## Mg$_{2}$SnCl$_{6}$ (magnesium tin chloride) in P$\bar{3}$1m
r2SCAN+rVV10 shifted to the HSE06 gap results
photon energy hν at the 1 per micron onset of direct absorption: 4.47 eV
theoretical absorption onset relative to the band gap: 0.04 eV
photon energy hν at the 10 per micron onset of direct absorption: 4.58 eV
optical absorption coefficient for vertical transitions at a wavelength of 589 nm: 0.00 per μm
photovoltaic efficiency limit of a 0.5 μm film from direct optical transitions: 0.0 %

## KTaH2Cl8 in P-1
r2SCAN+rVV10 shifted to the HSE06 gap results
photon energy hν at the 1 per micron onset of direct absorption: 4.15 eV
theoretical absorption onset relative to the band gap: 0.09 eV
photon energy hν at the 10 per micron onset of direct absorption: 4.26 eV
optical absorption coefficient for vertical transitions at a wavelength of 589 nm: 0.00 per μm
photovoltaic efficiency limit of a 0.5 μm film from direct optical transitions: 0.0 %